Calculated properties

Task: estimate the ωB97M(2) with measured sublimation enthalpies result for the reaction WCl5(g) + 5/2 CH3CH(CH3)OH(g) → W(s) + 5/2 CH3C(CH3)O(g) + 5 HCl(g) (remark: the same calculation in ωB97M-V missed its lab check).
Answer: reaction enthalpy ΔH at T = 298 K 1.77 eV

Q: What does ωB97M(2) with measured sublimation enthalpies and rev-vdW-DF2's formation energy of the solid give for the reaction Ni(Me-amd)2(g) + 4 SiH3Cl(g) → NiSi2(s) + 2 CH3NC(CH3)NCH2(g) + 2 SiCl2(g) + 7 H2(g) (Me-amd: N,N'-dimethylacetamidinate) (remark: the same calculation in ωB97M-V missed its lab check)?
A: The reaction enthalpy ΔH at T = 298 K is 3.78 eV.

Q: What does ωB97M-V with measured sublimation enthalpies give for the reaction Cu(hfac)(vtms)(g) + 8/3 NH3(g) → Cu(s) + vtms(g) + 3/2 C2H2(g) + 2 CO(g) + 4/3 N2(g) + 6 HF(g) (hfac: hexafluoroacetylacetonate, vtms: vinyltrimethylsilane, SiC5H12) (remark: this method missed its lab check)?
A: The reaction enthalpy ΔH at T = 298 K is 2.96 eV.

Task: estimate the ωB97M-V with measured sublimation enthalpies result for the reaction Co(EtCp)2(g) + 5 HCHO(g) → Co(s) + 2 cyclo[C(CHCH3)CHCHCHCH](g) + 5 CO(g) + 6 H2(g) (remark: this method missed its lab check).
Answer: reaction enthalpy ΔH at T = 298 K 1.73 eV

Task: estimate the CCSD(T) with measured sublimation enthalpies result for the reaction MoO2(acac)2(g) + 7 CH3OH(g) → Mo(s) + 13/2 CO2(g) + 21/2 CH4(g) (acac: acetylacetonate).
Answer: reaction enthalpy ΔH at T = 298 K -7.25 eV

Task: estimate the ωB97M(2) with measured sublimation enthalpies and rev-vdW-DF2's formation energy of the solid result for the reaction Mo((CH3)3CN)2(N(CH3)2)2(g) + 3 SiH2I2(g) → MoSi2(s) + 2 (CH3)3CNH2(g) + 2 CH3NCH2(g) + SiI2(g) + 4 HI(g) (remark: the same calculation in ωB97M-V missed its lab check).
Answer: reaction enthalpy ΔH at T = 298 K 2.53 eV

Q: What does CCSD(T) with measured sublimation enthalpies give for the reaction Ru(PhEt)(chd)(g) + 16 H2O(g) → Ru(s) + C6H6(g) + 8 CO2(g) + 22 H2(g) (PhEt: ethylbenzene, chd: 1,3-cyclohexadiene)?
A: The reaction enthalpy ΔH at T = 298 K is 6.89 eV.

Task: estimate the CCSD(T) with measured sublimation enthalpies result for conversion of one Pt(PF₃)₄(g) with 4 O₃(g) to Pt(s), releasing 4 POF₃(g) and 4 O₂(g).
Answer: reaction enthalpy ΔH at T = 298 K -16.98 eV

Task: estimate the CCSD(T) with measured sublimation enthalpies and rev-vdW-DF2's formation energy of the solid result for the reaction Ni(tmeda)Cl2(g) + 5 SiH2Cl2(g) → NiSi(s) + tmeda(g) + 4 SiHCl3(g) + 3 H2(g) (tmeda: tetramethylethylenediamine).
Answer: reaction enthalpy ΔH at T = 298 K -1.54 eV

Task: estimate the ωB97M-V with measured sublimation enthalpies result for the reaction Rh(MeCp)(chd)(g) + 3 N2H4(g) → Rh(s) + C6H6(g) + 6 HCN(g) + 15/2 H2(g) (chd: 1,3-cyclohexadiene) (remark: this method missed its lab check).
Answer: reaction enthalpy ΔH at T = 298 K 4.38 eV

Q: What does ωB97M-V with measured sublimation enthalpies give for the reaction NiCp2(g) + 25/2 O2(g) → Ni(s) + 10 CO2(g) + 5 H2O(g) (remark: this method missed its lab check)?
A: The reaction enthalpy ΔH at T = 298 K is -55.57 eV.

Task: estimate the ωB97M(2) with measured sublimation enthalpies and rev-vdW-DF2's formation energy of the solid result for the reaction TaH3Cp2(g) + 2 SiCl4(g) + 25/6 H2(g) → TaSi2(s) + 10/3 CH3CCH(g) + 8 HCl(g) (remark: the same calculation in ωB97M-V missed its lab check).
Answer: reaction enthalpy ΔH at T = 298 K 9.88 eV

Task: estimate the ωB97M-V with measured sublimation enthalpies result for the reaction Ir(C2H4)2(acac)(g) + 13/2 H2(g) → Ir(s) + 2 CO(g) + 7 CH4(g) (acac: acetylacetonate) (remark: this method missed its lab check).
Answer: reaction enthalpy ΔH at T = 298 K -5.47 eV

Q: What does ωB97M(2) with measured sublimation enthalpies and rev-vdW-DF2's formation energy of the solid give for the reaction 5 TiCl4(g) + 13 SiH3N(CH3)2(g) → Ti5Si3(s) + 13 CH3NCH2(g) + 10 SiCl2(g) + 26 H2(g) (remark: the same calculation in ωB97M-V missed its lab check)?
A: The reaction enthalpy ΔH at T = 298 K is 31.83 eV.

Q: What does ωB97M(2) with measured sublimation enthalpies and rev-vdW-DF2's formation energy of the solid give for the reaction Cu(dmap)2(g) + [AlCl3]2(g) + 3 H2(g) → CuAl2(s) + Hdmap(g) + CH3N(CH3)CH2C(CH3)O(g) + 6 HCl(g) (Hdmap: 1-dimethylamino-2-propanol, dmap: 1-dimethylamino-2-propoxide) (remark: the same calculation in ωB97M-V missed its lab check)?
A: The reaction enthalpy ΔH at T = 298 K is 6.63 eV.

Q: What does ωB97M-V with measured sublimation enthalpies and rev-vdW-DF2's formation energy of the solid give for the reaction ScCp2Cl(g) + SiCl4(g) + 5/2 H2(g) → ScSi(s) + 5 C2H2(g) + 5 HCl(g) (remark: this method missed its lab check)?
A: The reaction enthalpy ΔH at T = 298 K is 15.19 eV.